First-principles data

* amorphous indium gallium zinc oxide with an atomic ratio of In:Ga:Zn = 2:1:1, O atom (bonded to 2 In, 1 Ga and 1 Zn; 3.83 Å from the defect) at an O vacancy (charge 0; the missing O was bonded to 3 In and 1 Zn; nearest metals In at 1.8 Å, Zn at 2.1 Å, In at 2.3 Å, In at 2.3 Å and Ga at 3.3 Å): DFT-r2SCAN (remark: not checked against measurements; a learned potential made the glass; with the core hole its sign may differ) initial-state O 1s binding energy relative to the average for oxygen in the defect-free film -0.07 eV, O 1s BE shift (initial state only, same atom, defective minus pristine) 0.10 eV